gaseous MoCl(CO), name: carbonylchloromolybdenum
functional: CCSD(T)//ωB97X-D3(BJ)
remark: not checked against measurements
vertical ionization energy: 8.52 eV
adiabatic ionization energy: 8.05 eV
vertical electron affinity: 1.13 eV
adiabatic electron affinity: 1.47 eV
anion vertical detachment energy: 1.79 eV

gaseous Cu(dmap), name: (1-dimethylamino-2-propoxo)copper
functional: B2GP-PLYP-D3(BJ)//ωB97X-D3(BJ)
remark: not checked against measurements; the double hybrid and the other functionals disagree
vertical ionization energy: 7.98 eV